Simulation summary

Calculations on an In atom (bonded to 5 O; 3.18 Å from the defect) at interstitial H (charge -1; as a hydroxyl; nearest metals Zn at 2.5 Å, Zn at 2.6 Å, In at 2.7 Å, In at 2.8 Å and In at 3.1 Å) in amorphous In-Ga-Zn oxide (In:Ga:Zn = 1:3:6) with LAK on r2SCAN geometries (remark: such values missed their lab check, which had only other elements; a learned potential made the glass; metals trap two of the electrons, and in HSE06 such forms are almost never as stable as charge +1) yield a nuclear quadrupole interaction constant C_Q(¹¹⁵In) of 173 MHz. With G0W0@ωB97X-D3(BJ)//ωB97X-D3(BJ), we obtain for gaseous ZrCl2(NEt2) (name: dichloro(diethylamido)zirconium) (remark: not checked against measurements) a binding energy of occupied level 19 counted down from the HOMO, degenerate levels counted once of 23.9 eV, a binding energy of occupied level 20 counted down from the HOMO, degenerate levels counted once of 24.9 eV, a binding energy of occupied level 21 counted down from the HOMO, degenerate levels counted once of 27.8 eV, a binding energy of occupied level 22 counted down from the HOMO, degenerate levels counted once of 36.8 eV and a binding energy of occupied level 23 counted down from the HOMO, degenerate levels counted once of 37.4 eV. With r2SCAN ΔSCF, we obtain for a C atom (bonded to 6 Ti at 2.02 to 2.10 Å; 2.9 Å from the defect's centre; 2.0 Å into the electrode from the electrode's other outer plane) at interstitial H (4.1 Å into the electrode from the electrode's outer plane) in a stack of (001)-oriented monoclinic HfO2 between (001)-oriented Ti3AlC electrodes (remark: atoms' shifts narrowly missed their lab check; one small model of the interface; the stack's own moments are left out) a C 1s XPS peak position in binding energy (E_F = 0, calibrated to one measured peak) of 282.03 eV and a C 1s binding energy shift with respect to the average peak position within the electrode without the defect of 0.04 eV. Calculations on the reaction H2O* → OH* + H* on Rh(111) precovered with 3.0 CH2CHCH2 per nm² (1.01 nm² cell) with harmonic transition-state theory on rev-vdW-DF2 (remark: this method missed its lab check on clean surfaces' barriers) yield a log10(k_f/s⁻¹) at 200 °C of 5.4, a log10(k_f/s⁻¹) at 300 °C of 6.5, a log10(k_f/s⁻¹) at 400 °C of 7.2, a lg(k_rev/s⁻¹) at 300 °C, site-normalised, unit coverages of 6.6 and a log₁₀ of the reaction probability per gas-surface collision at 300 °C, without blocking by the layer of -5.1.